First-principles data

Calculations on rubidium vanadium fluoride (Rb<sub>3</sub>VF<sub>6</sub>) (space group R-3m) with r2SCAN+U yield a volume of 19.4 Å³ per atom.